| Formula | Case | Theory | DOS within ~0.4 eV of E_F [states/eV per atom] |
|---|---|---|---|
| SnHfS4 | chlorine replacing sulfur (next to 2 Hf and 1 Sn) in a sheet, 12.5% Cl doping | MS2 | 0.158 |